* SrCd2Sb2 (P-3m1), on the lattice of SrZn2Sb2: DFT-PBEsol mean NN distance 2.856 Å, mean distance d_avg of the 4 nearest atoms from the Cd site 2.807 Å